HfZrO4 (Pc), C on O's site next to Y on Zr's site, polar orthorhombic phase, Hf and Zr in alternate (001) planes, charge +1, at a 3-fold site of O, C1 symmetry / r2SCAN / average C–O bond length over 2 bonds to the defect C: 1.494 Å / net integrated spin magnetization: 0 μ_B
monoclinic ZrO$_2$, La–C defect pair (La$_{Zr}$–C$_{O}$), C1-symmetric defect at the 3-fold O site, q = +3 / r2SCAN (remark: the structure may be metastable in r2SCAN) / average C–O bond length over 2 bonds to the defect C: 1.309 Å / net integrated spin magnetization: 0 μ_B